Calculated properties

With PBE, we obtain for SmMo<sub>2</sub>SiC (space group Cmcm) (remark: 4f moments left out) a magnetic moment of 0.00 μB per atom.
Calculations on F<sub>2</sub>LiO<sub>2</sub>Os (space group P2<sub>1</sub>2<sub>1</sub>2, orthorhombic) with r²SCAN yield a magnetic moment of 0.00 μB per atom.
With r²SCAN, we obtain for F<sub>6</sub>LaLu (space group C2, monoclinic) a magnetic moment of 0.00 μB per atom.
Calculations on Ba<sub>4</sub>O<sub>9</sub>Ta<sub>2</sub> (space group P6<sub>3</sub>/mmc, hexagonal) with r²SCAN yield a magnetic moment of 0.00 μB per atom.